Simulation summary

Q: What does HSE06 give for ZrCuGa2 (P4/nmm)?
A: The ΔEf is -0.38 eV atom⁻¹.

Q: What does PET-OMAD-S (machine-learned potential) give for BaSrSeSO8 (P3m1) (biaxially strained by +1% in the (10-10) plane)?
A: The average volume per atom is 17.9 Å³ per atom.

Task: estimate the PET-OMat-S (machine-learned potential) result for In4NAs3 (R3m) ((0001) biaxial strain, ε∥ = -2.4%, ε⊥ = 0) (remark: without LO-TO splitting).
Answer: highest optical phonon frequency at Γ 477 1/cm

Task: estimate the LDA result for KAu2SbSe4 (I-42m).
Answer: density of states within about 0.2 eV of the Fermi energy 0.558 states/eV per atom

Task: estimate the r²SCAN result for V2MoIr (Fm-3m).
Answer: ρ 11.66 g/cm3, mean nearest-neighbour distance 2.623 Å, unit-cell parameter a 6.057 Å and ⟨d⟩ from the Ir site to its 8 NNs 2.623 Å

Q: What does PBEsol give for CaAgAs (F-43m)?
A: The ΔEf is -0.60 eV atom⁻¹.

Q: What does OFR2 give for LaWF6 (Fm-3m)?
A: The density of states within about 0.2 eV of the Fermi energy is 1.739 states/eV per atom.

Q: What does r²SCAN give for Cs2MgI2Cl2 (I4/mmm)?
A: The ρ is 3.895 g/cm3, the mean nearest-neighbour distance is 2.994 Å, the unit-cell parameter a is 5.317 Å, the lattice constant c is 18.55 Å, the mean nearest-neighbour distance of Cl is 2.658 Å and the mean nearest-neighbour distance of I is 2.899 Å.

Task: estimate the r²SCAN result for Mn3Pd2PtNi6 (C2/m).
Answer: average nearest-neighbor distance around Pt (CN = 12) 2.605 Å and average nearest-neighbor distance around Pd (CN = 12) 2.606 Å

Q: What does MEAM (force field) give for V5Ni (P2/m) (biaxially strained by +1% in the (001) plane)?
A: The ΔE vs. the undeformed cell is 2.419 meV atom⁻¹ and the average in-plane stress (tensile positive) is 2.893 GPa.

Q: What does r²SCAN give for CuNiSn (P4_2/mmc)?
A: The theoretical E_gap is 0.00 eV.

Q: What does vdW-DF-cx give for K2YO6I (Fm-3m)?
A: The ΔEf is -1.85 eV atom⁻¹.

Task: estimate the PBEsol result for Rb2YScSe4 (P2/m) (-1.2% uniaxial strain along [001]).
Answer: softest optical mode frequency at q = 0 (negative if unstable) 58.68 1/cm, orientationally averaged electronic relative permittivity εr,∞ 6.174 and long-wavelength index of refraction (isotropic average) 2.485

Task: estimate the r2SCAN+rVV10 result for PbO (Pnma) (at 2 GPa) (remark: doubtful).
Answer: first-shell O bond distance (max.) 2.394 Å

Task: estimate the HSE06 result for MgHf2Rh (P4mm) (at 6 gigapascals).
Answer: density of states within about 0.2 eV of the Fermi energy 0.363 states/eV per atom and average vF 4.790 10⁵ m/s

Q: What does PET-OMAD-S (machine-learned potential) give for Ti4CAs2N (P-3m1)?
A: The VRH shear modulus G is 94.78 GPa, the Hill-averaged Young's modulus is 240.9 GPa, the second-order elastic constant C11 is 260.1 GPa, the second-order elastic constant C12 is 113.4 GPa, the second-order elastic constant C13 is 140.3 GPa and the second-order elastic constant C33 is 274.0 GPa.

Task: estimate the HSE06 result for CsZnAs (P-6m2).
Answer: average volume per atom 31.1 Å³ per atom

Task: estimate the OFR2 result for Zr4TiIn (P4/mmm).
Answer: density of states within about 0.2 eV of the Fermi energy 1.187 states/eV per atom

Q: What does r²SCAN give for NaSbS (P2_1/m)?
A: The ⟨d⟩ from the Na site to its 4 NNs is 2.755 Å.

Q: What does N12 give for CdSnPAs (I212121) (+1% biaxial strain in the (100) plane) (remark: without LO-TO splitting)?
A: The highest optical phonon frequency at Γ is 323 1/cm.

Task: estimate the r²SCAN result for Na2LiPO4 (I-42m).
Answer: average volume per atom 12.1 Å³ per atom

Task: estimate the HSE06 result for ordered Mg0.5Zn0.5ZrBi (Imma).
Answer: density of states within about 0.4 eV of the Fermi energy 0.361 states/eV per atom and excess enthalpy over a mechanical mixture of P4/nmm MgZrBi and P4/nmm ZnZrBi 9.666 meV atom⁻¹

Task: estimate the PET-OMat-S (machine-learned potential) result for Sc2AuIn (P4/mmm) (at 0.5 GPa).
Answer: average volume per atom 21.2 Å³ per atom

Q: What does PBEsol give for ordered La2P0.5Sb0.5Bi (P2/m)?
A: The density of states within about 0.4 eV of the Fermi energy is 0.259 states/eV per atom.